crystal, symmetry, system, method, E_f [eV]
BaSbGaS4, "P2_1/m, No. 11", "point defect V_{S}[0] (site 3 of 3), 28-atom host supercell, chemical potentials taken from the elemental phases", DFT (PBEsol), 1.60